Simulation summary

orthorhombic OSr₂Te in Cmcm, no. 63 / SevenNet-0+D3(BJ) (machine-learned potential) / heat of formation: -2.26 eV atom⁻¹
tetragonal Co₄Ga₄Ir₂Mn₄NiPd in I4̄2m, no. 121 / r2SCAN meta-GGA / heat of formation: -0.42 eV atom⁻¹